Computed values

r²SCAN with semicore states run on a-InGaO (In:Ga = 1:2), O atom (bonded to 1 In and 2 Ga at 1.86 to 2.08 Å), melt-quench model no. 5, without defects (remark: such values missed their lab check; a learned potential made the glass) finished: C_Q (e²qQ/h) of ¹⁷O = 3.68 MHz
HSE06 on r²SCAN geometries run on low-density amorphous structure of InGaZnO4 at 4.75 grams per cubic centimetre, O atom (bonded to 2 In and 1 Ga; 3.30 Å from the defect) (the higher in coupling of 2 such) at an O vacancy (charge 0; the missing O was bonded to 2 In and 1 Ga; nearest metals In at 1.5 Å, Ga at 1.7 Å, Zn at 2.5 Å, In at 2.7 Å and Ga at 3.0 Å) (remark: such values missed their lab check; a learned potential made the glass; includes a lasting rearrangement of the glass) finished: C_Q (e²qQ/h) of ¹⁷O = 5.04 MHz
HSE06 on r²SCAN geometries run on amorphous Ga-Zn oxide (Ga:Zn = 1:1), O atom (bonded to 2 Ga and 1 Zn; 3.07 Å from the defect) at an O vacancy holding one H (charge +1; as H on metal; the missing O was bonded to 2 Ga and 1 Zn; nearest metals Ga at 1.8 Å, Zn at 2.0 Å, Ga at 3.1 Å, Ga at 3.5 Å and Zn at 3.6 Å) (remark: such values missed their lab check; a learned potential made the glass) finished: C_Q (e²qQ/h) of ¹⁷O = 4.94 MHz
LAK on r²SCAN geometries run on a-InGaZnO (In:Ga:Zn = 3:2:1), O atom (bonded to 3 In and 1 Ga; 3.57 Å from the defect) at an O vacancy (charge +2; the missing O was bonded to 1 In, 1 Ga and 1 Zn; nearest metals Ga at 2.1 Å, Zn at 2.1 Å, In at 2.2 Å, Ga at 3.1 Å and Ga at 3.3 Å) (remark: such values missed their lab check; a learned potential made the glass) finished: C_Q (e²qQ/h) of ¹⁷O = 2.33 MHz
LAK on r²SCAN geometries run on amorphous Ga2O3, O atom (bonded to 3 Ga at 1.83 to 2.01 Å) (the 2nd highest in coupling of 5 such), melt-quench model no. 6, without defects (remark: such values missed their lab check; a learned potential made the glass) finished: C_Q (e²qQ/h) of ¹⁷O = 5.85 MHz
DFT (r2SCAN) run on amorphous In-Zn oxide (In:Zn = 2:1), O atom (bonded to 3 In; 3.95 Å from the defect) at an O vacancy holding one H (charge -1; as H on metal; the missing O was bonded to 4 In; nearest metals In at 2.0 Å, In at 2.2 Å, In at 2.3 Å, In at 2.6 Å and Zn at 3.5 Å) (remark: such values missed their lab check; a learned potential made the glass; it may ionize in a larger cell; metals trap two of the electrons, and in HSE06 such forms are almost never as stable as charge +1) finished: C_Q (e²qQ/h) of ¹⁷O = 4.07 MHz, EFG asymmetry parameter η = 0.67
DFT (r2SCAN) run on a-InGaZnO (In:Ga:Zn = 1:4:1), O atom (bonded to 1 In and 2 Ga; 3.18 Å from the defect) at interstitial H (charge -1; as a hydroxyl; nearest metals Ga at 2.3 Å, Zn at 2.6 Å, Ga at 2.6 Å, In at 2.8 Å and Zn at 2.9 Å) (remark: such values missed their lab check; a learned potential made the glass; metals trap two of the electrons, and in HSE06 such forms are almost never as stable as charge +1; includes a lasting rearrangement of the glass) finished: C_Q (e²qQ/h) of ¹⁷O = 4.93 MHz, EFG asymmetry parameter η = 0.32
DFT (r2SCAN) run on a-GaZnO (Ga:Zn = 5:1), O atom (bonded to 2 Ga and 1 Zn; 3.71 Å from the defect) at interstitial H (charge +1; as a hydroxyl; nearest metals Ga at 2.3 Å, Zn at 2.3 Å, Ga at 2.7 Å, Ga at 3.0 Å and Ga at 3.6 Å) (remark: such values missed their lab check; a learned potential made the glass) finished: C_Q (e²qQ/h) of ¹⁷O = 4.49 MHz, EFG asymmetry parameter η = 0.57
DFT (r2SCAN) run on amorphous Ga-Zn oxide (Ga:Zn = 2:1), O atom (bonded to 3 Ga; 2.96 Å from the defect) at interstitial H (charge -1; as a hydroxyl; nearest metals Ga at 2.4 Å, Ga at 2.4 Å, Ga at 2.6 Å, Ga at 2.9 Å and Ga at 3.0 Å) (remark: such values missed their lab check; a learned potential made the glass; metals trap two of the electrons; includes a lasting rearrangement of the glass) finished: C_Q (e²qQ/h) of ¹⁷O = 4.42 MHz, EFG asymmetry parameter η = 0.51
LAK on r²SCAN geometries run on a-InGaZnO (In:Ga:Zn = 2:3:1), O atom (bonded to 1 In and 2 Ga; 3.44 Å from the defect) at an O vacancy (charge +2; the missing O was bonded to 1 In and 2 Ga; nearest metals Ga at 2.3 Å, Ga at 2.4 Å, In at 2.6 Å, Zn at 2.8 Å and Ga at 3.1 Å) (remark: such values missed their lab check; a learned potential made the glass; includes a lasting rearrangement of the glass) finished: C_Q (e²qQ/h) of ¹⁷O = 5.30 MHz
LAK on r²SCAN geometries run on a-InGaO (In:Ga = 2:1), O atom (bonded to 2 In and 1 Ga; to 2 In and 2 Ga without the defect; 3.26 Å from the defect) at two interstitial H from a split H2 (charge 0; as one H on metal and a hydroxyl; the metals nearest to either H are In at 1.7 Å, Ga at 2.5 Å, In at 2.7 Å, In at 2.8 Å and In at 3.0 Å) (remark: such values missed their lab check; a learned potential made the glass; the sign means little, as η is near 1) finished: C_Q (e²qQ/h) of ¹⁷O = -2.44 MHz
DFT (r2SCAN) run on a-InZnO (In:Zn = 5:1), O atom (bonded to 4 In; 2.94 Å from the defect) at an O vacancy holding one H (charge +1; as H on metal; the missing O was bonded to 4 In; nearest metals In at 2.0 Å, In at 2.3 Å, In at 2.5 Å, In at 2.9 Å and Zn at 3.4 Å) (remark: such values missed their lab check; a learned potential made the glass) finished: C_Q (e²qQ/h) of ¹⁷O = 2.26 MHz, EFG asymmetry parameter η = 0.51
HSE06 on r²SCAN geometries run on amorphous In-Ga-Zn oxide (In:Ga:Zn = 1:1:2), O atom (bonded to 2 In and 2 Zn; 3.61 Å from the defect) at interstitial H (charge -1; as a hydroxyl; nearest metals Zn at 2.4 Å, Zn at 2.4 Å, Zn at 2.5 Å, Zn at 2.8 Å and In at 2.9 Å) (remark: such values missed their lab check; a learned potential made the glass; it may ionize in a larger cell; metals trap two of the electrons, and in HSE06 such forms are almost never as stable as charge +1; includes a lasting rearrangement of the glass) finished: C_Q (e²qQ/h) of ¹⁷O = -2.52 MHz
LAK on r²SCAN geometries run on a-InGaO (In:Ga = 1:5), O atom (bonded to 3 Ga; 2.90 Å from the defect) at interstitial H (charge -1; as H on metal; nearest metals Ga at 1.6 Å, In at 2.0 Å, In at 3.3 Å, Ga at 3.4 Å and Ga at 3.5 Å) (remark: such values missed their lab check; a learned potential made the glass; usually not the lowest form at this charge) finished: C_Q (e²qQ/h) of ¹⁷O = 6.19 MHz
LAK on r²SCAN geometries run on a-InGaZnO (In:Ga:Zn = 2:1:3), O atom (bonded to 2 In, 1 Ga and 1 Zn; 3.40 Å from the defect) at an O vacancy (charge 0; the missing O was bonded to 3 In and 1 Zn; nearest metals In at 1.7 Å, Zn at 1.9 Å, In at 2.5 Å, In at 2.6 Å and In at 3.2 Å) (remark: such values missed their lab check; a learned potential made the glass; includes a lasting rearrangement of the glass) finished: C_Q (e²qQ/h) of ¹⁷O = -2.40 MHz
HSE06 on r²SCAN geometries run on a-InGaZnO (In:Ga:Zn = 3:1:1), O atom (bonded to 1 In and 3 Zn; 3.70 Å from the defect) at interstitial H (charge +1; as a hydroxyl; nearest metals Zn at 2.4 Å, Zn at 2.4 Å, In at 2.7 Å, In at 2.9 Å and Ga at 3.0 Å) (remark: such values missed their lab check; a learned potential made the glass) finished: C_Q (e²qQ/h) of ¹⁷O = -1.51 MHz